Within WC, Ti3Sn (space group Pm-3m) (+0.8% biaxial strain in the (001) plane) (remark: doubtful: the average over energy may be far from the value at the Fermi level itself, and can even change the other way) is found to have a density of states within about 0.2 eV of the Fermi energy of 1.493 states/eV per atom. IrSn2 (space group Fm-3m) was studied in vdW-DF-C09, where its density of states within about 0.2 eV of the Fermi energy equals 0.464 states/eV per atom, its ⟨v<sub>F</sub>⟩ equals 7.217 10⁵ m/s, its Hill shear modulus equals 34.73 GPa, its VRH-averaged elastic modulus E equals 95.74 GPa, its elastic modulus C<sub>11</sub> equals 188.8 GPa and its elastic modulus C<sub>12</sub> equals 102.5 GPa. TiTa<sub>2</sub>Mo<sub>6</sub> (space group #162) was studied in mBEEF, where its density of states within about 0.2 eV of the Fermi energy equals 0.684 states/eV per atom. Cu<sub>3</sub>CS<sub>4</sub> (space group #121) (+0.5% axial strain in the [001] direction) was studied in HSE06 (remark: doubtful: the average over energy may be far from the value at the Fermi level itself, and can even change the other way), where its density of states within about 0.2 eV of the Fermi energy equals 0.567 states/eV per atom.